Simulation summary

Task: estimate the RPBE ΔSCF on r2SCAN+rVV10 geometries result for a surface Mo atom (bonded to 10 Mo, and to C of the adsorbate; 0.1 Å above the adsorbate-free surface's top heavy atom) beside intact adsorbed CF3 on bare Mo(110) (coverage 0.89 per nm²) (remark: its lab check passed, but had no case like this).
Answer: core-level Mo 3d5/2 binding energy (from the Fermi level, calibrated to one measured line) 227.63 eV and core-level Mo 3d5/2 binding-energy shift (relative to the substrate's own line) -0.27 eV

Task: estimate the HSE06 + transition-state theory with a kT/h prefactor result for a Si dangling bond (backed by three Si) near the interface of SiO2 on Si(001) (0.7 Å into the Si from interface 2, total charge 0, reaction: Si-H → bare Si + H in a nearby bond) (remark: one path at one site in one model; the products have a lower arrangement; this method missed its lab check).
Answer: log10 of the zero-point-corrected reverse rate per second (at 125 °C) 10.0 and log10 of the zero-point-corrected reverse rate per second (at 400 °C) 11.4

Q: What does optB88-vdW on rev-vdW-DF2 geometries give for an ordered monolayer of the silanetriol C12H12O3Si (O-H* + R-Si(OH)3 → O-Si(OH)2R* + H2O, R = biphenyl-4-yl) on OH-terminated 4H-SiC(0001), one OH per outermost Si atom (4.07 molecules/nm², 2 per cell) (remark: this kind of calculation missed its lab check; on the hexagonally stacked one of this polytype's two terraces; such changes were mostly too negative; the silanes aren't cross-linked; the uncoated slab has two close forms, which differ in work function)?
A: The change in work function on coating (the step in the vacuum level, with no band bending) is -0.89 eV.

Q: What does r2SCAN give for an O atom (neighbours In at 2.15 Å (which has 4 O), In at 2.22 Å (5 O), In at 2.27 Å (6 O), In at 2.31 Å (6 O); 2.85 Å from the defect) at an O vacancy with one H 2.9 Å away (charge 0; as H on metal; the missing O was bonded to 3 In and 1 Zn; the metals nearest to the vacant site are In at 2.1 Å, In at 2.2 Å, Zn at 2.3 Å, In at 2.3 Å and In at 3.6 Å) in amorphous multicomponent oxide with In, Ga and Zn cations in a mole ratio of 4:1:1 (remark: not checked against measurements; a learned potential made the glass; it may ionize in a larger cell; this form is never the stable one in HSE06)?
A: The isotropic ¹⁷O hyperfine coupling is -45.5 MHz, the principal ¹⁷O hyperfine value (smallest in size) is -36.4 MHz, the principal ¹⁷O hyperfine value (middle in size) is -36.5 MHz and the principal ¹⁷O hyperfine value (largest in size) is -63.6 MHz.

Q: What does HSE06 give for Ca on Hf's site next to Nb on Hf's site in monoclinic HfO2 in P21/c (charge -2, spin 1/2, about C1 symmetry, nucleus: O with 3 Hf at 2.08 to 2.28 Å and 1 Nb at 2.27 Å, 2.27 Å from the atom with the most spin) (remark: the sign means little, as η is near 1)?
A: The quadrupole coupling eQVzz/h of ¹⁷O is -0.95 MHz and the field-gradient asymmetry η is 0.95.

Task: estimate the r2SCAN result for O_i in a-Ga-Zn-O (Ga:Zn = 1:1) (site adopting a peroxide structure at charge 0, where one O sits 1.92 and 1.93 Å from two Ga and the other 2.04 and 2.13 Å from two Zn) (remark: a learned potential made the glass; not checked against measurements, and a related check on crystals missed; the RPA puts such levels lower in energy; one site in one model; may include the glass's own relaxation; includes a lasting rearrangement of the glass).
Answer: transition level below conduction band (0/-2) 1.30 eV

Q: What does HSE06 on r2SCAN+rVV10 geometries give for HfO2 (polar orthorhombic Pca2₁) doped with Tb on 12.5% of the cation sublattice and charge-balanced by vacancies on 3.12% of O sites (σ = 0, one Hf28Tb4O62 SQS supercell, coherent polarization reversal with polar/spacer layer exchange) (remark: not checked against measurements)?
A: The switching barrier is 46.9 meV per formula unit.

Q: What does r2SCAN+rVV10 give for F-adsorbed Rh(100) (θ = 3.5 F/nm², initially adsorbate-free surface) (1.15 nm² surface cell) (remark: its electronic state is in doubt)?
A: The number of broken back bonds in the cell is 0.

Q: What does LAK on r2SCAN geometries give for an H atom (neighbours In at 1.75 Å (which has 4 O), In at 2.37 Å (4 O); nearest O at 2.58 and 2.71 Å) at an O vacancy with one H 2.1 Å away (charge -1; as H on metal; the missing O was bonded to 3 In; the metals nearest to the vacant site are In at 1.7 Å, In at 1.8 Å, In at 2.2 Å, In at 3.6 Å and In at 3.9 Å) in a-In-Zn-O (cation ratio In:Zn = 5:1) (remark: such values missed their lab check, which had only other elements; a learned potential made the glass; the structure isn't a minimum in HSE06; metals trap two of the electrons, and in HSE06 such forms are almost never as stable as charge +1)?
A: The quadrupole coupling C_Q of ²H is 0.052 MHz and the field-gradient asymmetry η is 0.29.

Task: estimate the r2SCAN-D4/SMD//B3LYP-D4 result for the aqueous cleavage of the Ti-N bond of TiF3-NH2 (a cluster model of the oxidised surface of a nitride of Ti) by H3PO4 (3 further explicit waters, etchant at 1 mol/L, a path on which the metal first binds the new group) (remark: this method missed its lab check; the change with temperature is unreliable; the metal has fewer neighbors than in many solids, so may react far more easily than its film; the metal may hold too few waters; ωB97M-V's barriers on metals are below measured ones).
Answer: log10 of the Eyring rate per bond in s⁻¹ (80 °C, 1 mol/L of etchant) 6.7 and log10 of the Eyring rate per bond in s⁻¹ (160 °C, 1 mol/L of etchant) 7.8

Q: What does DD-r2SCAN give for N on As's site next to a vacancy of As in zinc-blende GaAs in F-43m (net spin 0 μB at charge +1 and 1 μB at charge 0) (remark: one charge is never the lowest (negative U); such values missed their lab check)?
A: The relaxation energy (charge +1, from the geometry of charge 0) is 0.49 eV, the Huang Rhys factor (charge +1, from the geometry of charge 0) is 34, the effective phonon energy (charge +1, along the +1/0 configuration coordinate) is 14 meV, the relaxation energy (charge 0, from the geometry of charge +1) is 0.52 eV, the Huang Rhys factor (charge 0, from the geometry of charge +1) is 35 and the effective phonon energy (charge 0, along the +1/0 configuration coordinate) is 15 meV.

Task: estimate the r2SCAN result for a Zn atom (bonded to 4 O at 1.92 to 2.24 Å) in a-Ga-Zn-O (cation ratio Ga:Zn = 5:1) (quenched structure 4, no defects) (remark: such values missed their lab check; a learned potential made the glass; the sign means little, as η is near 1).
Answer: quadrupole coupling C_Q of ⁶⁷Zn -20.2 MHz and field-gradient asymmetry η 0.94

Task: estimate the r2SCAN result for a Zn atom (bonded to 4 O at 1.93 to 2.06 Å) in amorphous multicomponent oxide with In, Ga and Zn cations in a mole ratio of 3:2:1 (quenched structure 4, no defects) (remark: such values missed their lab check; a learned potential made the glass).
Answer: quadrupole coupling C_Q of ⁶⁷Zn 21.5 MHz and field-gradient asymmetry η 0.29

Q: What does r2SCAN+rVV10 give for initially bare Au(100), after adsorbing 23.8 H per nm² (1.34 nm² cell) (remark: a rebuilt layer, which a real surface needn't reach)?
A: The number of broken back bonds in the cell is 32.

Task: estimate the r2SCAN result for the (Zr_Ga–O_i) defect complex in monoclinic gallium oxide (charge +1, Ga position with CN 6 and d(Ga–O) = 1.94–2.07 Å, plus O position with CN 3 and d(O–Ga) = 1.84–1.94 Å).
Answer: Bader charge of O (one atom 4.8 Å from the defect's centre) -1.30 e

Q: What does HSE06-D3(BJ)//r2SCAN+rVV10 give for the reaction N-H* + Si2Cl6 → N-Si(SiCl3)Cl2* + HCl (first ligand exchange; SiCl3 = trichlorosilyl) on NH2/H-terminated AlN(10-10) (one NH2 per surface Al, one H per surface N) (0.93 nm² supercell) (remark: r2SCAN+rVV10 missed its lab check on barriers; the saddle may be that of another motion)?
A: The activation barrier (from the adsorbed state) is 0.40 eV, the transition-state energy (relative to the separated reactants) is -1.30 eV, the reverse barrier (from the adsorbed products) is 0.90 eV and the overall barrier (largest rise from any state to a later one, desorption included) is 1.61 eV.

Q: What does HSE06 on r2SCAN+rVV10 geometries give for a bilayer of ZrSSe (S-Zr-Se from the bottom) on ZrSSe (Se-Zr-S from the bottom) in AcB AcB stacking (sites lettered from the bottom, anions in capitals) (remark: not checked against measurements)?
A: The theoretical band gap is 1.40 eV.

Q: What does rev-vdW-DF2 give for the band of the W-F stretch of F bonded to W (the 2nd highest in wavenumber of 3 such; one mode per cell) at the reacting site before the step O-WF5* + H2O → O-WF4(OH)* + HF (earlier: WF6 binds at O-H and loses F as HF) on a-InGaZnO4 (6.9 OH/nm²) (cell area 1.2 nm²) (remark: such values missed their lab check in r2SCAN+rVV10; one small patch, and a learned potential made the glass)?
A: The harmonic wavenumber is 598 cm-1.

Task: estimate the r2SCAN ΔSCF on r2SCAN+rVV10 geometries result for a surface Co atom (bonded to 7 Si, and to Ga of the adsorbate; 0.5 Å below the adsorbate-free surface's top heavy atom) beside intact adsorbed GaCl3 on CoSi2(111) (bare, Si-Co-Si termination) (surface coverage 0.91 nm⁻²) (remark: its lab check passed, but had no case like this; partly dissociated, with a bond stretched by over 18%; at best metastable, as a reacted form is lower).
Answer: core-level Co 2p3/2 binding-energy shift (relative to the substrate's own line) 0.12 eV, initial-state part of the Co 2p3/2 shift (relative to the substrate's own line) 0.18 eV and final-state (screening) part of the Co 2p3/2 shift (relative to the substrate's own line) -0.06 eV

Q: What does LAK on r2SCAN geometries give for an O atom (bonded to 1 Ga and 2 Zn; 3.41 Å from the defect) at an O vacancy (charge 0; the missing O was bonded to 3 Ga; nearest metals Ga at 1.2 Å, Ga at 1.7 Å, Ga at 3.0 Å, Zn at 3.1 Å and Ga at 3.5 Å) in amorphous multicomponent oxide with In, Ga and Zn cations in a mole ratio of 1:4:1 (remark: such values missed their lab check; a learned potential made the glass)?
A: The quadrupole coupling C_Q of ¹⁷O is -3.18 MHz.

Q: What does r2SCAN give for a Si vacancy decorated with 4 H atoms near the interface of HfSiO4 on Si(001) (3.1 Å into the silicon from its upper (001) interface with HfSiO4 (interface 1)) (remark: one site in one model; includes a wider rearrangement of the stack; the defect moves or rebonds away from this site; not checked against measurements)?
A: The binding energy (positive if bound) relative to 4 separate atoms of interstitial H 7.9 Å into the Si (Fermi level at the VBM of Si) is 5.74 eV, the binding energy (positive if bound) relative to 4 separate atoms of interstitial H 7.9 Å into the Si (Fermi level at mid-gap of Si) is 7.26 eV and the binding energy (positive if bound) relative to 4 separate atoms of interstitial H 7.9 Å into the Si (Fermi level at the CBM of Si) is 7.15 eV.

Q: What does r2SCAN give for Br trapped at a vacancy of N in tantalum nitride (TaN) in P-62m, No. 189 (Br neighbouring 5 Ta and 6 N, vacancy creation included, Br from HBr precursor giving off H2, N removed to its elemental phase) (remark: not checked against measurements)?
A: The solution energy (without zero-point energy) is 9.76 eV and the solution energy (with zero-point energy) is 9.79 eV.

Task: estimate the r2SCAN result for the C interstitial near the Al2O3/4H-SiC(0001) interface (0.7 Å into the amorphous Al2O3 from interface 1, the Si face, (0001), of 4H-SiC against Al2O3, bonded to 1 C + 3 Si at charge +2, bonded to 4 Si at charge -2) (remark: one site in one model; includes a wider rearrangement of the stack; the defect moves or rebonds away from this site; not converged with the cell's size; the same calculation in HSE06 missed its lab check).
Answer: effective correlation energy U (charge -1) -0.82 eV

Q: What does transition-state theory on r2SCAN+rVV10 give for the reaction O-H* + BEt3 → O-BEt2* + C2H6 (first ligand exchange) on hydroxylated α-Al2O3(0001), with 15.3 bridging OH per nm² (1.37 nm² supercell) (remark: this method missed its lab check on barriers; a higher saddle may lie on the way; other bonds change too)?
A: The log10 of the rate constant of crossing the barrier in s⁻¹ (from the adsorbed state, 100 °C) is -7.9, the log10 of the rate constant of crossing the barrier in s⁻¹ (from the adsorbed state, 200 °C) is -3.6, the log10 of the rate constant of crossing the barrier in s⁻¹ (from the adsorbed state, 300 °C) is -0.7 and the log10 of the rate constant of crossing the barrier in s⁻¹ (from the adsorbed state, 400 °C) is 1.2.

Task: estimate the HSE06 on r2SCAN geometries result for an In atom (bonded to 5 O at 2.07 to 2.16 Å) in a-In-Ga-O (cation ratio In:Ga = 1:5) (quenched structure 8, no defects) (remark: such values missed their lab check, which had only other elements; a learned potential made the glass).
Answer: quadrupole coupling C_Q of ¹¹⁵In 212 MHz

Task: estimate the HSE06 result for Cr adatom on freestanding monolayer 1T-SnS2 (remark: a further charge may be stable).
Answer: highest stable charge 2 e and lowest stable charge 0.00 e

Q: What does B3LYP-D4/C-PCM give for the second intermediate in the aqueous cleavage of the Nb-O bond of NbO(OH)2-ONbO(OH)2 (a cluster model of Nb2O5) by H2O2 (keeping its O-O bond) (3 further explicit waters, etchant at 1 mol/L, a path on which the metal first binds the new group; at this point: with the bond whole and a new group other than water on the metal)?
A: The Nb-O distance (bond to the leaving group) is 2.342 Å.

Task: estimate the HSE06 on r2SCAN geometries result for a Zn atom (bonded to 4 O; 3.73 Å from the defect) at interstitial H (charge -1; as H on metal; nearest metals Zn at 1.7 Å, Zn at 1.7 Å, Zn at 2.6 Å, Zn at 2.7 Å and Zn at 2.9 Å) in a-In-Zn-O (cation ratio In:Zn = 1:2) (remark: such values missed their lab check; a learned potential made the glass; usually not the lowest form at this charge; includes a lasting rearrangement of the glass).
Answer: quadrupole coupling C_Q of ⁶⁷Zn -14.0 MHz

Task: estimate the ωB97X-D3(BJ) result for gaseous WH(CH3N(CH3)NH)Cp2.
Answer: dipole moment 1.08 D

Q: What does rev-vdW-DF2 give for an ordered monolayer of the carboxylic acid C12H24O2 (R-COOH → RCOO* + ½ H2, R = undecyl) on bare Pt(111) (3.75 molecules per nm², 1 per cell) (remark: not checked against measurements)?
A: The reaction energy per molecule (from the uncoated surface and the gas, negative if favourable) is -1.09 eV, the reaction energy per area (from the uncoated surface and the gas, negative if favourable) is -4.1 eV/nm² and the work function of the uncoated surface is 5.99 eV.

Task: estimate the ωB97M-V/C-PCM//B3LYP-D4 result for the HO2⁻-mediated scission of Ta-N in TaO(OH)2-NHTaO(OH)2 (oxidised-surface cluster model of Ta nitride) in water, without breaking the O-O bond of HO2⁻ (microsolvated by 3 extra waters, 1 mol/L etchant, metal binds the entering ligand first) (remark: this method missed its lab check; includes the metal's uptake of water; the metal may hold too few waters; forms with a further bridge, which can be much lower, were left out).
Answer: Gibbs energy of the fourth transition state relative to the separated reactants (Ta-N breaks, 25 °C) -197.2 kJ/mol and Gibbs energy of the product complex relative to the separated reactants (25 °C) -254.6 kJ/mol

Task: estimate the HSE06 result for Al on Ge's site next to Si on Ge's site in rutile GeO2 in P42/mnm (in its lowest form at each charge) (remark: not checked against measurements).
Answer: change in formation energy at a hydrostatic volume change of -1.5% (charge -1, Fermi level at the valence band top) -112 meV, change in formation energy at a hydrostatic volume change of +1.5% (charge -1, Fermi level at the valence band top) 104 meV, change in formation energy at -2% biaxial strain in the (001) plane (charge -1, Fermi level at the valence band top) -148 meV, change in formation energy at +2% biaxial strain in the (001) plane (charge -1, Fermi level at the valence band top) 117 meV, change in formation energy at -1% strain under uniaxial stress along [100] (charge -1, Fermi level at the valence band top) -11 meV and change in formation energy at +1% strain under uniaxial stress along [100] (charge -1, Fermi level at the valence band top) 25 meV